Simulation summary

1. F/a-HfO2 at 6.7 F atoms nm⁻², F atom (bonded to H, and to Hf of the surface; donating an H bond to F) of intact adsorbed HF, θ = 0.84 nm⁻²: HSE06 ΔSCF on r2SCAN+rVV10 geometries (remark: its lab check passed, but had no case like this; one small patch, and a learned potential made the glass; the surface is metastable, as it has a lower form; at best metastable, as a reacted form is lower; a bond of the surface opens) core-level F 1s binding energy (from the vacuum level of the adsorbate-free surface, calibrated to one measured line) 692.89 eV
2. SiH4* + F* → SiH3* + HF* on Ir(211) (12.8 F/nm² precoverage), surface cell area 1.09 nm²: harmonic transition-state theory on RPBE//rev-vdW-DF2 (remark: the layer rearranges into a higher form than its reference, and a lower one may exist; an adsorbed state may be short-lived; a pose with a barely broken bond is lower; the products may have a lower form, or attract) log10 of the backward rate constant in s⁻¹ (300 °C, per site at unit coverages) -1.1
3. O vacancy close to the o-Hf0.5Zr0.5O2(100)/a-Al2O3 heterointerface, 5.9 Å into the orthorhombic Hf0.5Zr0.5O2 from interface 1, total charge 0, reaction: among the atoms of the O vacancy + H2, a step that breaks Zr-H and Hf-H and forms Hf-H: HISS (remark: one path at one site in one model; a more direct path may be much lower; a doubtful saddle; no saddle lies above both ends; not checked against measurements) energy of the transition state relative to the neutral site alone and H2 in the gas -0.33 eV
4. additional molybdenum atom in the amorphous MgAl2O4 matrix, charge state 0, averaged over the lowest-energy site in each cell: HSE06 on r2SCAN geometries (remark: not checked against measurements; a learned potential made the glass) solution energy (against a free Mo atom) -0.05 eV
5. reactant complex of the gas-phase protolysis NiCp2 + CH3C(O)OH → Ni(CH3C(O)O)Cp + CpH, triplet state: PBE0-D3(BJ)//ωB97X-D3(BJ) (remark: not checked against measurements) enthalpy at 298 K relative to the separated reactants -17.9 kJ/mol
6. wurtzite-type Al0.67Sc0.33N(0001) capacitor with Ti-terminated TiN(111) electrodes at zero bias, 8 cation monolayers, minority cation in zigzag chains, rock-salt TiN adapted to the film's in-plane lattice, sharp single-domain model, top contact with its interfacial metal plane replaced by W, polarization pointing from the bottom interface toward the top: LDA on r2SCAN+rVV10 geometries (remark: the same calculation in HSE06 missed its lab check; the electrode is strained by up to 5.6%; an electrode reconstructed) electron barrier (interface that the polarization points away from) 0.49 eV, electron barrier (interface that the polarization points toward) 1.14 eV, hole barrier (interface that the polarization points away from) 2.33 eV, hole barrier (interface that the polarization points toward) 1.68 eV
7. α-cristobalite SiO2(101) with a single-silanol density of 4.9 nm⁻², band of the Si-O stretch of OH bonded to Hf and Si (one mode per cell) at the reacting site after the step O-HfI3* + NH3 → O-HfI2(NH2)* + HI (earlier: HfI4 binds at O-H and loses I as HI), cell area 1.6 nm²: DFT-PBEsol (remark: such values missed their lab check in r2SCAN+rVV10; another conformer than in r2SCAN+rVV10; the product may have lower forms) harmonic wavenumber 804 cm-1
8. ZrSi2 (No. 63), Au interstitial: DFT-r2SCAN Bader charge of Au -2.11 e, magnetic moment of Au 0 μB, relaxation volume 22.2 Å³, shortest Au-Si distance 2.38 Å, shortest Au-Zr distance 2.93 Å
9. Si DB backed by three C atoms near the interface of SiO2 with the polar faces of 4H-SiC, interface model 3, 0.6 Å into the 4H-SiC from interface 1, the Si face, (0001), of 4H-SiC against SiO2, total charge 0, reaction: Si• + NH3 → Si-NH2 + H: DFT-r2SCAN (remark: one path at one site in one model; the bonds that change differ from those named; the released atom ends up bonded, not free; not checked against measurements) energy of the initial state relative to the neutral dangling bond alone and NH3 in the gas -1.00 eV, energy of the transition state relative to the neutral dangling bond alone and NH3 in the gas -0.35 eV, energy of the final state relative to the neutral dangling bond alone and NH3 in the gas -2.04 eV
10. clean rutile SnO2(110) slab, ordered monolayer of the carboxylic acid C12H24O3 (R-COOH → RCOO* + H*, R = 11-hydroxyundecyl, H* on a surface anion), 1-molecule cell, 2.33 molecules/nm²: rev-vdW-DF2 (remark: not checked against measurements; sensitive to the slab's thickness) reaction energy per molecule (from the uncoated surface and the gas, negative if favourable) -3.37 eV, reaction energy per area (from the uncoated surface and the gas, negative if favourable) -7.9 eV/nm²
11. H abstraction from adsorbed Ru(chd)(CO)3, giving Ru(cyclo[CH2CHCHCHCHCH])(CO)3* and H*, on ruthenium(10-15) bearing a NH precoverage of 5.9 nm⁻², 1.69 nm² cell, chd: 1,3-cyclohexadiene: r2SCAN+rVV10//rev-vdW-DF2 (remark: the same calculation in rev-vdW-DF2 missed its lab check on clean surfaces' barriers; the layer rearranges into a higher form than its reference, and a lower one may exist; the search may have missed a lower arrangement of the layer; the clean surface was searched harder than the layer; DFT didn't follow the whole path; it binds differently on the clean surface) energy of the transition state less that on the clean surface, both relative to the gas 2.14 eV
12. luzonite Ga0.75Al0.25As (No. 215), Ru-on-Al substitution, ordered alloy: r2SCAN with HSE06 band edges (remark: less sure for a partly filled d or f shell; a charge may not be stable) transition level above valence band (-1/-2) 1.60 eV, transition level below conduction band (-1/-2) 0.08 eV
13. cubic In2O3, O self-interstitial neighboring the H interstitial, total magnetization (μB): 0 for q = +1, 1 for q = 0, metastable minimum for q = +1: DFT-HSE06 (remark: a lower electronic state was found; one charge is never the lowest (negative U); one vibration describes it poorly; such values missed their lab check) Huang Rhys factor (charge +1, from the geometry of charge 0) 58, effective phonon energy (charge +1, along the +1/0 configuration coordinate) 42 meV, effective phonon energy (charge 0, along the +1/0 configuration coordinate) 31 meV
14. amorphous oxide of In and Ga in the atomic ratio 2:1, O atom (of a hydroxyl; neighbours Ga at 1.86 Å (which has 5 O), In at 2.16 Å (5 O); H at 1.026 Å; 1.03 Å from the defect) at interstitial H (charge +1; as a hydroxyl; nearest metals In at 2.3 Å, Ga at 2.4 Å, Ga at 2.7 Å, In at 3.0 Å and In at 3.2 Å): LAK ΔSCF on r2SCAN geometries (remark: a learned potential made the glass; without the cell's charged background, about 0.2 eV higher per unit of positive charge) core-level O 1s binding-energy shift (relative to its element's mean in the defect-free film) 1.32 eV
15. monoclinic ZrO2, As-on-Zr substitution, net magnetization 0 μB (q = +1), 1 μB (q = 0): DFT-r2SCAN (remark: one charge is never the lowest (negative U); the host also self-traps holes; such energies were too low in their lab check) vertical emission energy if radiative (hole capture at charge 0) 0.25 eV, vertical photoionization energy (hole release from charge +1) 3.88 eV
16. tetragonal polymorph of HfO2 (P42/nmc) with 3.12% of its cation sites taken by Mg and 6.25% by Ta, 0 GPa, Hf29Ta2MgO64 quasirandom supercell, single configuration: DFT-PBEsol (remark: the same calculation in r2SCAN+rVV10 missed its lab check; the tetragonal cell is distorted, and is tetragonal only on average; the cell is held, and may deform if free; functionals disagree widely) mean static permittivity (at fixed strain) 181.9, lowest principal static permittivity (at fixed strain) 19.1, middle principal static permittivity (at fixed strain) 56.1, highest principal static permittivity (at fixed strain) 470.5